Relaxed structures from a DFT study of these cases:
- a 2-atom Fe cluster on β-Si3N4(10-10) with 4.5 NH2 and 4.5 NH per nm²
- a single Fe adatom on β-Si3N4(10-10) with 4.5 NH2 and 4.5 NH per nm²
- a 3-atom Fe cluster on β-Si3N4(10-10) with 4.5 NH2 and 4.5 NH per nm²
- a 4-atom Fe cluster on β-Si3N4(10-10) with 4.5 NH2 and 4.5 NH per nm²
- a 5-atom Fe cluster on β-Si3N4(10-10) with 4.5 NH2 and 4.5 NH per nm²
- a 6-atom Fe cluster on β-Si3N4(10-10) with 4.5 NH2 and 4.5 NH per nm²

They can include metastable forms and reference structures, such as a clean host or a free molecule. Learned potentials proposed many of the starting structures, and made any amorphous part.

A slab (Fe5H30N54Si36, net moment 16 μB), relaxed in PBEsol with the first 48 atoms held:
125
Lattice="11.5584 0 0 -1.5723 11.451 0 0 0 27.6" pbc="T T F"
H 10.956 0.417 2
H 8.768 2.326 2
H 6.58 4.234 2
H 4.391 6.142 2
H 2.203 8.051 2
H 0.014 9.96 2
H 4.838 0.961 3.159
H 2.649 2.87 3.159
H 0.461 4.778 3.159
H 9.831 6.686 3.159
H 7.642 8.595 3.159
H 5.454 10.504 3.159
Si 10.872 0.317 3.477
Si 8.683 2.225 3.477
Si 6.495 4.134 3.477
Si 4.306 6.042 3.477
Si 2.118 7.951 3.477
Si -0.071 9.859 3.477
N 5.232 0.477 3.956
N 9.247 0.663 3.975
N 3.044 2.386 3.956
N 7.058 2.571 3.975
N 0.855 4.294 3.956
N 4.87 4.48 3.975
N 10.225 6.203 3.956
N 2.681 6.388 3.975
N 8.037 8.111 3.956
N 0.493 8.297 3.975
N 5.848 10.02 3.956
N 9.863 10.205 3.975
N 0.355 1.511 4.179
N 9.725 3.42 4.179
N 7.536 5.328 4.179
N 5.348 7.237 4.179
N 3.159 9.145 4.179
N 0.971 11.054 4.179
Si 1.998 1.186 4.629
Si -0.19 3.095 4.629
Si 9.18 5.004 4.629
Si 6.991 6.912 4.629
Si 4.803 8.82 4.629
Si 2.614 10.729 4.629
Si 6.138 1.516 4.997
Si 3.95 3.425 4.997
Si 1.761 5.333 4.997
Si -0.427 7.242 4.997
Si 8.943 9.15 4.997
Si 6.754 11.059 4.997
N 7.262 0.606 5.956
N 5.069 2.517 5.957
N 2.882 4.422 5.955
N 0.695 6.327 5.958
N 10.062 8.225 5.956
N 7.874 10.147 5.953
N 2.127 1.292 6.36
N -0.064 3.205 6.365
N 9.296 5.11 6.364
N 7.092 6.99 6.359
N 4.899 8.903 6.355
N 2.726 10.823 6.36
Si 3.254 0.385 7.322
Si 1.071 2.293 7.318
Si 10.439 4.213 7.318
Si 8.248 6.116 7.325
Si 6.049 8.014 7.306
Si 3.865 9.923 7.317
Si 7.379 0.729 7.691
Si 5.198 2.651 7.688
Si 3.018 4.569 7.682
Si 0.833 6.482 7.688
Si 10.188 8.372 7.689
Si 8 10.268 7.69
N 9.65 9.959 8.14
N 9.03 0.411 8.199
N 6.843 2.321 8.156
N 4.66 4.239 8.179
N 2.478 6.152 8.168
N 0.279 8.061 8.175
N 4.159 1.447 8.33
N 1.989 3.352 8.304
N -0.205 5.271 8.299
N 9.151 7.17 8.327
N 6.957 9.066 8.283
N 4.76 10.987 8.305
N 0.173 1.255 8.396
N 9.537 3.187 8.413
N 7.357 5.082 8.425
N 5.147 6.983 8.388
N 2.963 8.907 8.41
N 0.782 10.82 8.417
Si 10.107 1.617 8.854
Si 7.889 3.495 8.86
Si 5.721 5.433 8.851
Si 3.531 7.346 8.86
Si 1.331 9.242 8.876
Si -0.861 11.119 8.868
H 4.503 1.001 9.184
H 2.188 3.005 9.241
H -0.408 5.264 9.296
H 8.758 7.341 9.26
H 6.832 9.024 9.319
H 4.938 10.713 9.298
N 9.998 1.44 10.614
N 7.654 3.304 10.58
N 5.724 5.321 10.629
N 3.416 7.299 10.629
N 1.295 9.017 10.605
N -1.063 10.89 10.564
H 6.333 4.478 10.829
H 2.487 7.771 10.834
Fe 7.121 11.241 10.794
H 7.46 2.35 10.921
H 9.706 10.33 10.926
H 10.876 1.027 10.972
H 4.81 5.11 11.046
H 3.345 6.351 11.014
H 0.355 9.03 11.006
H 9.755 2.291 11.123
H 1.89 9.678 11.123
H 8.266 3.804 11.229
H -0.386 11.161 11.273
Fe 6.442 6.921 11.697
Fe 4.819 8.364 11.743
Fe 7.095 9.163 11.756
Fe 5.269 10.615 11.781

A slab (Fe5H30N54Si36, net moment 14 μB), relaxed in rev-vdW-DF2 with the first 48 atoms held:
125
Lattice="11.5584 0 0 -1.5723 11.451 0 0 0 27.6" pbc="T T F"
H 10.956 0.417 2
H 8.768 2.326 2
H 6.58 4.234 2
H 4.391 6.142 2
H 2.203 8.051 2
H 0.014 9.96 2
H 4.838 0.961 3.159
H 2.649 2.87 3.159
H 0.461 4.778 3.159
H 9.831 6.686 3.159
H 7.642 8.595 3.159
H 5.454 10.504 3.159
Si 10.872 0.317 3.477
Si 8.683 2.225 3.477
Si 6.495 4.134 3.477
Si 4.306 6.042 3.477
Si 2.118 7.951 3.477
Si -0.071 9.859 3.477
N 5.232 0.477 3.956
N 9.247 0.663 3.975
N 3.044 2.386 3.956
N 7.058 2.571 3.975
N 0.855 4.294 3.956
N 4.87 4.48 3.975
N 10.225 6.203 3.956
N 2.681 6.388 3.975
N 8.037 8.111 3.956
N 0.493 8.297 3.975
N 5.848 10.02 3.956
N 9.863 10.205 3.975
N 0.355 1.511 4.179
N 9.725 3.42 4.179
N 7.536 5.328 4.179
N 5.348 7.237 4.179
N 3.159 9.145 4.179
N 0.971 11.054 4.179
Si 1.998 1.186 4.629
Si -0.19 3.095 4.629
Si 9.18 5.004 4.629
Si 6.991 6.912 4.629
Si 4.803 8.82 4.629
Si 2.614 10.729 4.629
Si 6.138 1.516 4.997
Si 3.95 3.425 4.997
Si 1.761 5.333 4.997
Si -0.427 7.242 4.997
Si 8.943 9.15 4.997
Si 6.754 11.059 4.997
N 7.256 0.6 5.946
N 7.872 10.139 5.946
N 5.065 2.508 5.959
N 2.883 4.429 5.973
N 0.703 6.331 5.973
N 10.061 8.229 5.958
N 2.101 1.283 6.374
N -0.087 3.181 6.375
N 9.294 5.094 6.373
N 7.108 6.999 6.358
N 4.911 8.914 6.355
N 2.714 10.83 6.359
Si 3.245 0.385 7.334
Si 1.055 2.289 7.346
Si 10.43 4.196 7.345
Si 8.245 6.108 7.333
Si 6.063 8.019 7.307
Si 3.864 9.935 7.306
Si 7.39 0.748 7.671
Si 5.211 2.654 7.69
Si 3.029 4.582 7.715
Si 0.847 6.488 7.715
Si 10.199 8.388 7.69
Si 8.011 10.285 7.671
N 9.043 0.427 8.121
N 6.861 2.332 8.158
N 4.676 4.237 8.176
N 0.283 8.072 8.176
N 9.655 9.977 8.152
N 4.166 1.451 8.32
N 1.98 3.365 8.315
N -0.2 5.268 8.312
N 2.495 6.17 8.261
N 9.161 7.178 8.313
N 6.976 9.08 8.283
N 4.774 11 8.282
N 5.179 6.994 8.395
N 2.963 8.926 8.394
N 0.17 1.279 8.487
N 9.542 3.186 8.483
N 7.363 5.1 8.457
N 0.788 10.832 8.459
Si 10.071 1.586 8.889
Si 7.88 3.512 8.912
Si 5.71 5.428 8.892
Si 3.577 7.395 8.897
Si 1.339 9.242 8.896
Si -0.858 11.127 8.913
H 4.343 1.131 9.274
H 2.021 3.148 9.31
H -0.28 5.152 9.321
H 8.9 7.227 9.299
H 6.854 9.03 9.313
H 4.792 10.829 9.307
N 9.781 1.251 10.639
N 7.665 3.288 10.61
N 5.434 5.337 10.612
N 1.301 8.952 10.615
N -1.038 10.845 10.605
N 3.752 7.585 10.667
H 7.21 2.458 10.999
H 5.52 4.392 10.987
H 0.353 8.948 10.995
H 9.707 10.358 10.993
H 10.667 1.015 11.103
H 9.369 2.088 11.075
H 4.107 6.696 11.057
H 2.825 7.813 11.065
Fe 6.847 11.116 11.101
H 6.041 5.957 11.162
Fe 5.098 9.118 11.2
H 1.856 9.629 11.154
H 7.881 3.996 11.307
H -0.402 11.202 11.313
Fe 7.28 8.933 11.743
Fe 4.617 11.256 11.725
Fe 6.118 10.302 13.123

A slab (Fe5H30N54Si36, net moment 14 μB), relaxed in PBEsol with the first 48 atoms held:
125
Lattice="11.5584 0 0 -1.5723 11.451 0 0 0 27.6" pbc="T T F"
H 10.956 0.417 2
H 8.768 2.326 2
H 6.58 4.234 2
H 4.391 6.142 2
H 2.203 8.051 2
H 0.014 9.96 2
H 4.838 0.961 3.159
H 2.649 2.87 3.159
H 0.461 4.778 3.159
H 9.831 6.686 3.159
H 7.642 8.595 3.159
H 5.454 10.504 3.159
Si 10.872 0.317 3.477
Si 8.683 2.225 3.477
Si 6.495 4.134 3.477
Si 4.306 6.042 3.477
Si 2.118 7.951 3.477
Si -0.071 9.859 3.477
N 5.232 0.477 3.956
N 9.247 0.663 3.975
N 3.044 2.386 3.956
N 7.058 2.571 3.975
N 0.855 4.294 3.956
N 4.87 4.48 3.975
N 10.225 6.203 3.956
N 2.681 6.388 3.975
N 8.037 8.111 3.956
N 0.493 8.297 3.975
N 5.848 10.02 3.956
N 9.863 10.205 3.975
N 0.355 1.511 4.179
N 9.725 3.42 4.179
N 7.536 5.328 4.179
N 5.348 7.237 4.179
N 3.159 9.145 4.179
N 0.971 11.054 4.179
Si 1.998 1.186 4.629
Si -0.19 3.095 4.629
Si 9.18 5.004 4.629
Si 6.991 6.912 4.629
Si 4.803 8.82 4.629
Si 2.614 10.729 4.629
Si 6.138 1.516 4.997
Si 3.95 3.425 4.997
Si 1.761 5.333 4.997
Si -0.427 7.242 4.997
Si 8.943 9.15 4.997
Si 6.754 11.059 4.997
N 2.875 4.413 5.948
N 0.691 6.327 5.935
N 10.057 8.227 5.943
N 7.259 0.607 5.964
N 5.072 2.515 5.961
N 7.866 10.137 5.955
N 2.124 1.278 6.366
N -0.057 3.195 6.366
N 9.315 5.123 6.366
N 7.09 7.001 6.359
N 4.911 8.908 6.365
N 2.725 10.811 6.37
Si 3.246 0.369 7.331
Si 1.058 2.267 7.324
Si 10.419 4.183 7.31
Si 8.226 6.099 7.315
Si 6.039 7.999 7.327
Si 3.862 9.909 7.33
Si 7.398 0.749 7.702
Si 5.211 2.657 7.698
Si 3.019 4.56 7.671
Si 0.846 6.49 7.651
Si 10.198 8.382 7.668
Si 8.003 10.273 7.686
N 2.47 6.146 8.108
N 0.308 8.081 8.067
N 9.651 9.948 8.138
N 9.037 0.396 8.187
N 6.848 2.329 8.208
N 4.64 4.235 8.173
N 4.14 1.458 8.321
N 1.937 3.375 8.328
N -0.164 5.228 8.339
N 9.192 7.133 8.302
N 6.973 9.052 8.31
N 4.764 10.993 8.316
N 0.169 1.248 8.414
N 9.522 3.141 8.357
N 7.314 5.073 8.368
N 5.146 6.992 8.432
N 2.979 8.89 8.448
N 0.775 10.81 8.442
H 0.499 4.584 8.825
Si 10.082 1.593 8.893
Si 7.922 3.54 8.892
Si 5.701 5.409 8.898
Si 3.507 7.29 8.893
Si 1.331 9.227 8.864
Si -0.884 11.121 8.893
H 4.411 1.068 9.225
H 2.277 2.945 9.191
H 8.861 7.275 9.296
H 7.052 8.813 9.301
H 4.964 10.654 9.257
Fe 10.411 6.063 9.922
N 9.866 1.573 10.606
N 5.69 5.157 10.607
N 3.305 6.95 10.567
N 1.184 9.064 10.639
N -1.171 10.901 10.574
N 7.885 3.493 10.658
H 2.384 6.626 10.908
H 10.149 9.954 10.924
H 10.211 0.707 11.031
H 8.247 2.572 10.978
H 6.915 3.693 10.972
H 4.774 5.359 11.02
H 0.822 9.94 11.04
H 10.296 2.386 11.076
H 6.419 5.706 11.095
H 2.096 8.835 11.055
Fe -0.137 7.609 11.186
H 0.791 0.053 11.297
Fe 9.08 4.973 11.34
H 3.859 7.396 11.297
Fe 9.288 7.184 11.787
Fe -0.487 5.622 12.207

A slab (Fe5H30N54Si36, net moment 14 μB), relaxed in rev-vdW-DF2 with the first 48 atoms held:
125
Lattice="11.5584 0 0 -1.5723 11.451 0 0 0 27.6" pbc="T T F"
H 10.956 0.417 2
H 8.768 2.326 2
H 6.58 4.234 2
H 4.391 6.142 2
H 2.203 8.051 2
H 0.014 9.96 2
H 4.838 0.961 3.159
H 2.649 2.87 3.159
H 0.461 4.778 3.159
H 9.831 6.686 3.159
H 7.642 8.595 3.159
H 5.454 10.504 3.159
Si 10.872 0.317 3.477
Si 8.683 2.225 3.477
Si 6.495 4.134 3.477
Si 4.306 6.042 3.477
Si 2.118 7.951 3.477
Si -0.071 9.859 3.477
N 5.232 0.477 3.956
N 9.247 0.663 3.975
N 3.044 2.386 3.956
N 7.058 2.571 3.975
N 0.855 4.294 3.956
N 4.87 4.48 3.975
N 10.225 6.203 3.956
N 2.681 6.388 3.975
N 8.037 8.111 3.956
N 0.493 8.297 3.975
N 5.848 10.02 3.956
N 9.863 10.205 3.975
N 0.355 1.511 4.179
N 9.725 3.42 4.179
N 7.536 5.328 4.179
N 5.348 7.237 4.179
N 3.159 9.145 4.179
N 0.971 11.054 4.179
Si 1.998 1.186 4.629
Si -0.19 3.095 4.629
Si 9.18 5.004 4.629
Si 6.991 6.912 4.629
Si 4.803 8.82 4.629
Si 2.614 10.729 4.629
Si 6.138 1.516 4.997
Si 3.95 3.425 4.997
Si 1.761 5.333 4.997
Si -0.427 7.242 4.997
Si 8.943 9.15 4.997
Si 6.754 11.059 4.997
N 0.69 6.327 5.94
N 10.059 8.228 5.945
N 7.257 0.604 5.967
N 5.069 2.511 5.965
N 2.872 4.41 5.953
N 7.865 10.134 5.958
N 2.117 1.277 6.368
N -0.065 3.192 6.37
N 9.313 5.126 6.375
N 7.088 7.002 6.365
N 4.906 8.908 6.367
N 2.721 10.812 6.372
Si 3.243 0.371 7.337
Si 1.056 2.27 7.333
Si 10.421 4.186 7.323
Si 8.224 6.101 7.326
Si 6.035 8.001 7.334
Si 3.859 9.911 7.337
Si 7.402 0.753 7.708
Si 5.215 2.663 7.704
Si 3.021 4.564 7.68
Si 0.85 6.496 7.657
Si 10.208 8.395 7.668
Si 8.009 10.281 7.69
N 2.474 6.154 8.118
N 0.312 8.088 8.085
N 9.659 9.958 8.139
N 9.044 0.404 8.188
N 6.856 2.337 8.21
N 4.647 4.243 8.178
N 4.147 1.459 8.319
N 1.942 3.377 8.328
N -0.185 5.255 8.348
N 9.188 7.15 8.317
N 6.983 9.053 8.312
N 4.774 10.99 8.315
N 0.174 1.26 8.441
N 9.531 3.155 8.392
N 7.323 5.085 8.402
N 5.151 7.002 8.454
N 2.981 8.898 8.464
N 0.779 10.819 8.461
Si 10.084 1.598 8.915
Si 7.922 3.543 8.916
H 0.417 4.649 8.932
Si 5.702 5.415 8.919
Si 3.508 7.297 8.911
Si 1.335 9.237 8.886
Si -0.881 11.129 8.911
H 8.754 7.394 9.229
H 4.3 1.159 9.281
H 2.186 3.017 9.252
H 6.934 8.922 9.324
H 4.858 10.743 9.301
Fe 10.37 6.12 9.983
N 9.85 1.542 10.627
N 5.663 5.147 10.626
N 3.304 6.957 10.585
N -1.169 10.898 10.591
N 7.871 3.478 10.686
N 1.2 9.084 10.669
H 2.394 6.626 10.94
H 10.134 0.655 11.046
H 8.218 2.56 11.01
H 6.907 3.671 11.007
H 4.738 5.292 11.036
H 10.151 9.961 10.953
H 10.292 2.321 11.137
H 2.113 8.864 11.082
H 0.846 9.958 11.073
H 6.36 5.697 11.15
H 0.753 0.073 11.314
H 3.879 7.375 11.314
Fe -0.119 7.607 11.295
Fe 9.095 4.949 11.428
Fe 9.301 7.156 11.929
Fe -0.402 5.529 12.197

A slab (Fe6H30N54Si36, net moment 20 μB), relaxed in r2SCAN+rVV10 with the first 48 atoms held:
126
Lattice="11.5584 0 0 -1.5723 11.451 0 0 0 27.6" pbc="T T F"
H 10.956 0.417 2
H 8.768 2.326 2
H 6.58 4.234 2
H 4.391 6.142 2
H 2.203 8.051 2
H 0.014 9.96 2
H 4.838 0.961 3.159
H 2.649 2.87 3.159
H 0.461 4.778 3.159
H 9.831 6.686 3.159
H 7.642 8.595 3.159
H 5.454 10.504 3.159
Si 10.872 0.317 3.477
Si 8.683 2.225 3.477
Si 6.495 4.134 3.477
Si 4.306 6.042 3.477
Si 2.118 7.951 3.477
Si -0.071 9.859 3.477
N 5.232 0.477 3.956
N 9.247 0.663 3.975
N 3.044 2.386 3.956
N 7.058 2.571 3.975
N 0.855 4.294 3.956
N 4.87 4.48 3.975
N 10.225 6.203 3.956
N 2.681 6.388 3.975
N 8.037 8.111 3.956
N 0.493 8.297 3.975
N 5.848 10.02 3.956
N 9.863 10.205 3.975
N 0.355 1.511 4.179
N 9.725 3.42 4.179
N 7.536 5.328 4.179
N 5.348 7.237 4.179
N 3.159 9.145 4.179
N 0.971 11.054 4.179
Si 1.998 1.186 4.629
Si -0.19 3.095 4.629
Si 9.18 5.004 4.629
Si 6.991 6.912 4.629
Si 4.803 8.82 4.629
Si 2.614 10.729 4.629
Si 6.138 1.516 4.997
Si 3.95 3.425 4.997
Si 1.761 5.333 4.997
Si -0.427 7.242 4.997
Si 8.943 9.15 4.997
Si 6.754 11.059 4.997
N 5.06 2.502 5.945
N 2.878 4.411 5.947
N 7.251 0.599 5.953
N 0.702 6.337 5.953
N 10.07 8.242 5.953
N 7.872 10.148 5.952
N -0.088 3.181 6.349
N 9.285 5.093 6.344
N 7.098 6.995 6.349
N 2.115 1.286 6.36
N 4.909 8.902 6.359
N 2.72 10.808 6.366
Si 3.24 0.376 7.313
Si 1.047 2.286 7.307
Si 10.412 4.186 7.299
Si 8.23 6.085 7.301
Si 6.05 7.993 7.306
Si 3.865 9.911 7.314
Si 7.378 0.738 7.684
Si 5.197 2.639 7.667
Si 3.006 4.538 7.672
Si 0.817 6.447 7.686
Si 10.174 8.355 7.685
Si 7.982 10.278 7.682
N 6.826 2.316 8.148
N 4.646 4.214 8.139
N 9.014 0.41 8.175
N 2.47 6.12 8.161
N 0.271 8.039 8.189
N 9.626 9.944 8.164
N 4.163 1.428 8.284
N 1.961 3.342 8.286
N -0.226 5.243 8.262
N 9.133 7.154 8.27
N 6.94 9.072 8.285
N 4.766 10.975 8.308
N 0.143 1.252 8.37
N 9.511 3.165 8.368
N 7.333 5.056 8.366
N 5.155 6.958 8.376
N 2.966 8.874 8.404
N 0.758 10.798 8.401
Si 5.71 5.382 8.834
Si 3.529 7.302 8.833
Si 1.339 9.237 8.843
Si -0.88 11.137 8.829
Si 10.071 1.605 8.851
Si 7.886 3.488 8.859
H 4.293 1.152 9.246
H 7.121 8.783 9.247
H 5.056 10.582 9.193
H 1.699 3.419 9.263
H -0.316 5.19 9.279
H 9.106 7.025 9.285
N 5.499 5.229 10.548
N 10.083 1.418 10.577
N 7.812 3.204 10.552
N 3.415 7.091 10.592
N 1.247 9.133 10.604
N -1.102 10.941 10.579
H 11.181 0.082 10.794
H 4.15 6.378 10.809
H 5.169 4.345 10.906
Fe -0.129 7.46 10.871
H 9.15 1.496 10.971
H 10.629 2.153 11.027
H 6.907 3.03 10.961
H 6.246 5.597 11.135
Fe 1.673 5.99 11.102
H 3.731 7.907 11.113
H 2.097 8.895 11.09
Fe 9.568 9.06 11.061
H 0.812 9.91 11.076
H -0.375 11.376 11.142
H 8.333 3.842 11.151
Fe 7.515 8.402 11.792
Fe -0.399 5.417 11.921
Fe 9.319 6.932 12.042

A slab (Fe6H30N54Si36, net moment 20 μB), relaxed in r2SCAN+rVV10 with the first 48 atoms held:
126
Lattice="11.5584 0 0 -1.5723 11.451 0 0 0 27.6" pbc="T T F"
H 10.956 0.417 2
H 8.768 2.326 2
H 6.58 4.234 2
H 4.391 6.142 2
H 2.203 8.051 2
H 0.014 9.96 2
H 4.838 0.961 3.159
H 2.649 2.87 3.159
H 0.461 4.778 3.159
H 9.831 6.686 3.159
H 7.642 8.595 3.159
H 5.454 10.504 3.159
Si 10.872 0.317 3.477
Si 8.683 2.225 3.477
Si 6.495 4.134 3.477
Si 4.306 6.042 3.477
Si 2.118 7.951 3.477
Si -0.071 9.859 3.477
N 5.232 0.477 3.956
N 9.247 0.663 3.975
N 3.044 2.386 3.956
N 7.058 2.571 3.975
N 0.855 4.294 3.956
N 4.87 4.48 3.975
N 10.225 6.203 3.956
N 2.681 6.388 3.975
N 8.037 8.111 3.956
N 0.493 8.297 3.975
N 5.848 10.02 3.956
N 9.863 10.205 3.975
N 0.355 1.511 4.179
N 9.725 3.42 4.179
N 7.536 5.328 4.179
N 5.348 7.237 4.179
N 3.159 9.145 4.179
N 0.971 11.054 4.179
Si 1.998 1.186 4.629
Si -0.19 3.095 4.629
Si 9.18 5.004 4.629
Si 6.991 6.912 4.629
Si 4.803 8.82 4.629
Si 2.614 10.729 4.629
Si 6.138 1.516 4.997
Si 3.95 3.425 4.997
Si 1.761 5.333 4.997
Si -0.427 7.242 4.997
Si 8.943 9.15 4.997
Si 6.754 11.059 4.997
N 7.249 0.588 5.944
N 5.069 2.507 5.947
N 7.866 10.136 5.948
N 2.89 4.429 5.955
N 0.702 6.335 5.952
N 10.055 8.233 5.951
N 2.097 1.274 6.348
N -0.083 3.185 6.346
N 9.292 5.092 6.349
N 7.107 7.006 6.36
N 4.911 8.916 6.366
N 2.718 10.822 6.355
Si 3.23 0.373 7.302
Si 1.043 2.277 7.301
Si 10.422 4.179 7.301
Si 8.245 6.092 7.305
Si 6.059 8.015 7.31
Si 3.853 9.926 7.31
Si 7.382 0.73 7.667
Si 5.189 2.624 7.674
Si 3.001 4.537 7.689
Si 0.807 6.455 7.684
Si 10.171 8.373 7.678
Si 8.002 10.291 7.675
N 9.019 0.416 8.137
N 6.83 2.304 8.142
N 4.652 4.209 8.18
N 2.462 6.132 8.198
N 0.254 8.04 8.157
N 9.635 9.957 8.164
N 4.15 1.424 8.278
N 1.964 3.333 8.265
N -0.23 5.248 8.263
N 9.141 7.158 8.297
N 6.967 9.077 8.28
N 4.769 10.979 8.289
N 0.146 1.259 8.374
N 9.529 3.157 8.381
N 7.346 5.046 8.364
N 5.159 6.975 8.398
N 2.942 8.897 8.395
N 0.76 10.796 8.373
Si 7.899 3.468 8.827
Si 5.725 5.402 8.82
Si 3.531 7.342 8.839
Si 1.305 9.229 8.827
Si 10.079 1.579 8.858
Si -0.868 11.147 8.852
H 9.354 6.828 9.232
H 4.461 11.081 9.246
H 3.868 1.525 9.254
H 1.891 3.25 9.283
H -0.218 5.114 9.278
H 6.998 8.885 9.27
N 10.01 1.286 10.55
N 7.707 3.304 10.541
N 5.636 5.192 10.58
N 3.471 7.235 10.597
N 1.096 9.032 10.579
N -0.869 10.938 10.574
H 6.405 4.523 10.809
Fe 2.059 5.571 10.836
H 0.232 9.606 10.784
H 7.173 2.525 10.904
H 1.289 0.194 11.03
H 9.097 1.212 10.969
Fe 3.937 4.012 11.018
H 9.758 11.052 10.961
H 10.61 1.859 11.142
H 5.86 6.022 11.121
Fe 0.334 7.126 11.122
H 4.346 7.091 11.074
H 2.967 7.968 11.072
H 1.807 9.518 11.126
H 8.482 3.534 11.15
Fe 3.726 1.906 11.832
Fe 0.124 4.952 11.923
Fe 1.892 3.376 11.999

A slab (Fe6H30N54Si36, net moment 20 μB), relaxed in r2SCAN+rVV10 with the first 48 atoms held:
126
Lattice="11.5584 0 0 -1.5723 11.451 0 0 0 27.6" pbc="T T F"
H 10.956 0.417 2
H 8.768 2.326 2
H 6.58 4.234 2
H 4.391 6.142 2
H 2.203 8.051 2
H 0.014 9.96 2
H 4.838 0.961 3.159
H 2.649 2.87 3.159
H 0.461 4.778 3.159
H 9.831 6.686 3.159
H 7.642 8.595 3.159
H 5.454 10.504 3.159
Si 10.872 0.317 3.477
Si 8.683 2.225 3.477
Si 6.495 4.134 3.477
Si 4.306 6.042 3.477
Si 2.118 7.951 3.477
Si -0.071 9.859 3.477
N 5.232 0.477 3.956
N 9.247 0.663 3.975
N 3.044 2.386 3.956
N 7.058 2.571 3.975
N 0.855 4.294 3.956
N 4.87 4.48 3.975
N 10.225 6.203 3.956
N 2.681 6.388 3.975
N 8.037 8.111 3.956
N 0.493 8.297 3.975
N 5.848 10.02 3.956
N 9.863 10.205 3.975
N 0.355 1.511 4.179
N 9.725 3.42 4.179
N 7.536 5.328 4.179
N 5.348 7.237 4.179
N 3.159 9.145 4.179
N 0.971 11.054 4.179
Si 1.998 1.186 4.629
Si -0.19 3.095 4.629
Si 9.18 5.004 4.629
Si 6.991 6.912 4.629
Si 4.803 8.82 4.629
Si 2.614 10.729 4.629
Si 6.138 1.516 4.997
Si 3.95 3.425 4.997
Si 1.761 5.333 4.997
Si -0.427 7.242 4.997
Si 8.943 9.15 4.997
Si 6.754 11.059 4.997
N 5.06 2.501 5.944
N 2.878 4.41 5.947
N 7.873 10.148 5.95
N 7.25 0.598 5.952
N 0.703 6.338 5.954
N 10.069 8.24 5.955
N -0.089 3.181 6.349
N 9.287 5.097 6.344
N 7.1 6.998 6.348
N 2.116 1.287 6.36
N 4.908 8.902 6.358
N 2.72 10.809 6.366
Si 3.24 0.375 7.312
Si 1.047 2.285 7.306
Si 10.411 4.186 7.297
Si 8.231 6.087 7.301
Si 6.052 7.996 7.304
Si 3.865 9.911 7.312
Si 7.377 0.735 7.682
Si 5.196 2.638 7.665
Si 3.005 4.535 7.671
Si 0.815 6.444 7.688
Si 10.17 8.356 7.688
Si 7.982 10.278 7.679
N 6.825 2.313 8.148
N 4.645 4.213 8.137
N 9.013 0.409 8.175
N 2.468 6.116 8.166
N 0.266 8.034 8.203
N 9.626 9.946 8.161
N 4.162 1.428 8.283
N 1.96 3.341 8.286
N -0.226 5.24 8.26
N 9.131 7.153 8.274
N 6.939 9.076 8.28
N 4.764 10.975 8.308
N 0.142 1.253 8.37
N 9.51 3.166 8.367
N 7.333 5.056 8.364
N 5.156 6.959 8.374
N 2.965 8.872 8.4
N 0.758 10.799 8.401
Si 10.069 1.605 8.846
Si 5.709 5.382 8.827
Si 3.529 7.303 8.83
Si 1.341 9.239 8.846
Si -0.881 11.137 8.828
Si 7.884 3.487 8.855
H 4.294 1.15 9.243
H 5.059 10.575 9.189
H 1.681 3.433 9.257
H -0.304 5.176 9.279
H 9.088 7.038 9.29
H 7.09 8.823 9.261
N 7.803 3.208 10.548
N 5.496 5.231 10.543
N 10.079 1.416 10.573
N 3.418 7.084 10.586
N 1.252 9.139 10.602
N -1.1 10.953 10.579
H 11.178 0.096 10.783
H 4.154 6.363 10.795
Fe -0.125 7.436 10.806
H 6.906 2.988 10.949
H 5.18 4.338 10.893
H 9.144 1.482 10.963
H 10.615 2.156 11.026
Fe 1.677 5.978 11.034
H 6.253 5.588 11.125
H 3.735 7.891 11.121
H 2.092 8.882 11.094
Fe 9.607 9.074 11.122
H 0.819 9.913 11.08
H -0.374 11.404 11.132
H 8.299 3.859 11.155
Fe 7.54 8.249 11.655
Fe -0.372 5.416 11.927
Fe 9.398 6.944 12.11
